Calculations on LaSi (Cmcm) (on the lattice of YbSi) with DFT (r2SCAN) yield a lowest optical-branch frequency at the BZ center (negative for an imaginary mode) of 109.7 cm⁻¹.
With DFT (PBE), we obtain for LuO3Y (P3m1, no. 156) a lowest optical-branch frequency at the BZ center (negative for an imaginary mode) of 116.4 cm⁻¹, an average high-frequency dielectric constant of 4.361, a polarization-averaged long-wavelength refractive index of 2.088 and a Δn (n_e − n_o) of -0.043.
With DFT (PBEsol), we obtain for SrHfO3 (R3m) (at 20 GPa) (remark: doubtful) a lowest optical-branch frequency at the BZ center (negative for an imaginary mode) of -30.04 cm⁻¹.
Calculations on ordered Cd0.5Hg0.5Te (P-4m2, no. 115) (under biaxial strain of -1% in the (100) plane) with SevenNet-0+D3(BJ) (machine-learned potential) yield a lowest optical-branch frequency at the BZ center (negative for an imaginary mode) of 16.61 cm⁻¹.
With DFT (PBE), we obtain for ordered In0.5Ga0.5P (P3m1, no. 156) (under biaxial strain of +1.5% in the (0001) plane) a lowest optical-branch frequency at the BZ center (negative for an imaginary mode) of 47.11 cm⁻¹.
With DFT (LDA), we obtain for KMgN2Y (P-4m2, no. 115) (remark: doubtful) a lowest optical-branch frequency at the BZ center (negative for an imaginary mode) of 56.09 cm⁻¹.
Calculations on Al6C3P2 (R-3m, no. 166) with MACE-MPA-0 (machine-learned potential) yield a lowest optical-branch frequency at the BZ center (negative for an imaginary mode) of 62.55 cm⁻¹.
Calculations on MgSiN2 (R3m) (-3% biaxial strain in the (0001) plane) with PET-OMat-S+D3(BJ) (machine-learned potential) yield a lowest optical-branch frequency at the BZ center (negative for an imaginary mode) of 179.7 cm⁻¹.
Calculations on ordered CdSe0.5Te0.5 (P3m1, no. 156) (under biaxial strain of -1.6% in the (0001) plane) with bond-order (force field) yield a lowest optical-branch frequency at the BZ center (negative for an imaginary mode) of 55.08 cm⁻¹.
With PW91, we obtain for a sheet of HfSeTe (+6% biaxial strain in its plane) a lowest optical-branch frequency at the BZ center (negative for an imaginary mode) of 63.95 cm⁻¹.
With DFT (PBE), we obtain for α2-GaTi3 a lowest optical-branch frequency at the BZ center (negative for an imaginary mode) of 133.0 cm⁻¹.
With MACE-MPA-0 (machine-learned potential), we obtain for As3BiSe2Te4 (Imm2, no. 44) a lowest optical-branch frequency at the BZ center (negative for an imaginary mode) of -53.48 cm⁻¹.
Calculations on GeO7Sc2Sn (Cm, no. 8) with rigid-ion Morse (force field) (remark: doubtful: it relaxed to a cell whose proportions differ from the given one's by over 8%) yield a lowest optical-branch frequency at the BZ center (negative for an imaginary mode) of -71.21 cm⁻¹.
With DFT (PBEsol), we obtain for a freestanding sheet of Bi2GeTe4 (+2% equibiaxial in-plane strain) a lowest optical-branch frequency at the BZ center (negative for an imaginary mode) of 30.70 cm⁻¹.
Calculations on Au2Li (P6/mmm, no. 191) with PET-OMat-S (machine-learned potential) yield a lowest optical-branch frequency at the BZ center (negative for an imaginary mode) of -30.85 cm⁻¹.
With SevenNet-l3i5 (machine-learned potential), we obtain for Pb2Sn2N3F3 (Pmmm) a lowest optical-branch frequency at the BZ center (negative for an imaginary mode) of -246.1 cm⁻¹.
With PET-OMat-S+D3(BJ) (machine-learned potential), we obtain for AlAs3GaIn (Cm, no. 8) a lowest optical-branch frequency at the BZ center (negative for an imaginary mode) of 38.00 cm⁻¹.
Calculations on Rb2PbO2 (P212121) with DFT (PBEsol) yield a lowest optical-branch frequency at the BZ center (negative for an imaginary mode) of 25.68 cm⁻¹.
Calculations on ordered InGa0.5Al0.5S3 (Cm, no. 8) with MACE-MPA-0 (machine-learned potential) yield a lowest optical-branch frequency at the BZ center (negative for an imaginary mode) of -40.22 cm⁻¹.
With MACE-MPA-0 (machine-learned potential), we obtain for WMoO6 (P4mm) (at 1.5 GPa) a lowest optical-branch frequency at the BZ center (negative for an imaginary mode) of -101.4 cm⁻¹.
Calculations on layered LiCoO2 (R-3m) (+1.5% uniaxial strain along [0001]) with DFT (PBE) yield a lowest optical-branch frequency at the BZ center (negative for an imaginary mode) of 209.4 cm⁻¹.
With DFT (PBE), we obtain for 3C-SiC (F-43m) (+0.75% biaxial strain in the (110) plane) a lowest optical-branch frequency at the BZ center (negative for an imaginary mode) of 760.0 cm⁻¹, an average high-frequency dielectric constant of 6.995 and a polarization-averaged long-wavelength refractive index of 2.645. Experiment gives unstrained SiC (3C, F-43m) an electronic permittivity of 6.52 (index squared extrapolated to zero photon energy, refractive index extrapolation). Experiment gives unstrained SiC (cubic, F-43m) a refractive index of 2.65 (at 589 nm).
With DFT (PBEsol), we obtain for nitratine (NaNO3) (R-3c) (-1.2% biaxial strain in the (0001) plane) a lowest optical-branch frequency at the BZ center (negative for an imaginary mode) of 62.95 cm⁻¹, an average high-frequency dielectric constant of 2.287, a polarization-averaged long-wavelength refractive index of 1.512 and a Δn (n_e − n_o) of -0.231. When unstrained NaNO3 (R-3c) is measured, the size of the birefringence is 0.2485 (single crystal, at 589 nm). When unstrained NaNO3 (nitratine, R-3c) is measured, the refractive index is 1.5 (at 589 nm, mean refractive index).
With DFT (LDA), we obtain for AgAsBiI (R3m, no. 160) a lowest optical-branch frequency at the BZ center (negative for an imaginary mode) of 52.62 cm⁻¹.
Calculations on a freestanding sheet of Bi2Se2Te (+2% equibiaxial in-plane strain) with MACE-MPA-0+D3(BJ) (machine-learned potential) yield a lowest optical-branch frequency at the BZ center (negative for an imaginary mode) of 40.67 cm⁻¹.
Calculations on ordered ZnSe0.75S0.25 (P-43m, no. 215) with rev-vdW-DF2 yield a lowest optical-branch frequency at the BZ center (negative for an imaginary mode) of 74.14 cm⁻¹.
With MACE-MPA-0 (machine-learned potential), we obtain for AlC2ScZn (P-4m2, no. 115) (pressurized to 8 GPa) a lowest optical-branch frequency at the BZ center (negative for an imaginary mode) of 123.6 cm⁻¹.
Calculations on SrGaGeH (P3m1) (+2% biaxial strain in the (10-10) plane, other dimensions held) with DFT (r2SCAN) yield a lowest optical-branch frequency at the BZ center (negative for an imaginary mode) of 105.0 cm⁻¹.
With MACE-MPA-0 (machine-learned potential), we obtain for Cd3Ge3STe5 (Pmmm, no. 47) a lowest optical-branch frequency at the BZ center (negative for an imaginary mode) of -159.5 cm⁻¹.
With PET-OMAD-S (machine-learned potential), we obtain for a sheet of ZrSe2 a lowest optical-branch frequency at the BZ center (negative for an imaginary mode) of 112.6 cm⁻¹.
With DFT (PBEsol), we obtain for ordered Cd0.5Hg0.5S (P-4m2, no. 115) a lowest optical-branch frequency at the BZ center (negative for an imaginary mode) of 35.24 cm⁻¹.
Calculations on ilmenite-type O3SiZn (R-3, no. 148) with DFT (PBEsol) yield a lowest optical-branch frequency at the BZ center (negative for an imaginary mode) of 140.9 cm⁻¹, an average high-frequency dielectric constant of 3.853, a polarization-averaged long-wavelength refractive index of 1.963 and a Δn (n_e − n_o) of 0.030. In the lab, O3SiZn (amorphous) shows a refractive index of 1.65 (at 589 nm).